First-principles data

| compound | space group | case | method | remark | result |
|---|---|---|---|---|---|
| wurtzite GaN | - | As(N)–F(N) center, total magnetic moment 1 μB for q = +1 and 0 μB for q = 0 | DD-r2SCAN | one charge is never the lowest (negative U) | ΔQ (+1/0) 3.18 amu^½ Å; peak atomic displacement for the +1/0 charge-state pair 0.30 angstrom |
| AsB | F-43m, #216 | tensile loading in the [210] direction, uniaxial stress state | r²SCAN | - | B-As bond length (most elongated bond of this type) under a tensile strain of 27.5% 2.397 angstrom |
| α-cristobalite SiO2(101) at a hydroxyl coverage of 4.9 nm⁻² (one OH per silanol Si) | - | reaction O-AlMe2* + glycol → O-AlMe(OCH2CH2OH)* + CH4 (co-reactant's ligand exchange; following O-H* + AlMe3 → O-AlMe2* + CH4; the grafted Al is bonded to one O and one OH of the surface), 1.63 nm² surface cell | r2SCAN+rVV10 | charges from the smooth valence density | Bader atomic charge on the reacting Al centre at the saddle point 2.40 e; Bader atomic charge on the reacting C centre at the saddle point -0.71 e |
| wurtzite AlN | - | C(N)–Ti(Al) center, charge +1, spin 1/2, about C3v symmetry, nucleus: Al with 3 N at 1.87 to 1.89 Å and 1 C at 1.98 Å, 1.98 Å from the atom with the most spin, mean of 3 alike | HSE06 | the isotropic part lacks core polarization | a_iso(²⁷Al) -20.2 MHz; ²⁷Al anisotropic hyperfine constant b (A∥ = a + 2b) 2.17 MHz |
| C | Fd-3m, #227 | Sb(C), charge 0, spin 1/2, about C3v symmetry, nucleus: Sb with 7 C at 1.87 to 2.58 Å, part of the defect and with the most spin | HSE06 | the cell is far too small for this state; the isotropic part lacks core polarization | ¹²¹Sb principal hyperfine coupling constant of smallest magnitude 18.4 MHz; antimony-121 hyperfine interaction tensor eigenvalue of second-largest magnitude 18.4 MHz; largest-magnitude principal value of the ¹²¹Sb hyperfine tensor 186 MHz |
| non-crystalline In-Ga oxide of metal composition In:Ga = 1:1 | - | In atom (neighbours O at 2.08, 2.15, 2.16, 2.22 and 2.44 Å; H at 1.82 Å; nearest metal Ga at 3.03 Å; 1.82 Å from the defect) at an O vacancy holding one H (charge -1; as H on metal; the missing O was bonded to 3 In and 1 Ga; nearest metals In at 1.6 Å, Ga at 1.7 Å, In at 2.4 Å, In at 2.4 Å and Ga at 3.6 Å) | LAK ΔSCF on r2SCAN geometries | not checked against measurements; a learned potential made the glass; metals trap two of the electrons, and in HSE06 such forms are almost never as stable as charge +1; without the cell's charged background, about 0.2 eV higher per unit of positive charge | In 3d core-level shift (CLS) from the mean In binding energy in the pristine film 0.00 eV |
| CH3N(CH3)CH2CH2NCH adspecies on the Al termination of Ni2Al3(10-11) | - | - | RPBE//rev-vdW-DF2 | the same calculation in rev-vdW-DF2 missed its lab check | E_form (ref. CH4(g), NH3(g), H2(g)) 5.81 eV |
| amorphous indium gallium zinc oxide with an atomic ratio of In:Ga:Zn = 2:1:2 | - | In atom (bonded to 5 O; to 6 O without the defect; 2.61 Å from the defect) at an O vacancy (charge +2; the missing O was bonded to 2 In, 1 Ga and 1 Zn; nearest metals Ga at 1.6 Å, Zn at 2.1 Å, In at 2.6 Å, In at 2.8 Å and Zn at 3.4 Å) | r²SCAN | not checked against measurements; a learned potential made the glass; without the cell's charged background, about 0.2 eV higher per unit of positive charge; with the core hole its sign may differ | initial-state ΔBE(In 1s) vs. the In mean in the defect-free film 0.34 eV; initial-state ΔBE(In 1s) vs. the same atom without the defect 0.28 eV |